compound; case; theory; remark; result
reaction Hf(CH3)2Cp2* → Hf(CH3)Cp2* + CH3* on Si-terminated HfSi(210) (axes b < c < a); -; harmonic transition-state theory on RPBE//rev-vdW-DF2; the barrier may be too low, as DFT didn't follow the whole path; "lg(k_fwd/s⁻¹) at 200 °C -3.3; lg(k_fwd/s⁻¹) at 300 °C -0.7; lg(k_fwd/s⁻¹) at 400 °C 1.2; lg(k_rev/s⁻¹) at 300 °C, site-normalised, unit coverages 6.0; base-10 logarithm of the reactive sticking coefficient at 300 °C -19.6"
amorphous In-Ga oxide (In:Ga = 3:1); "O vacancy with one H 3.9 Å away (charge 0; as H on metal; the missing O was bonded to 1 In and 2 Ga; the metals nearest to the vacant site are Ga at 1.4 Å, In at 2.2 Å, In at 2.5 Å, In at 2.6 Å and In at 3.6 Å)"; HSE; "not checked against measurements; a learned potential made the glass"; energy of charge state q minus the mean energy of states q−1 and q+1 (q is never stable when positive) 1.41 eV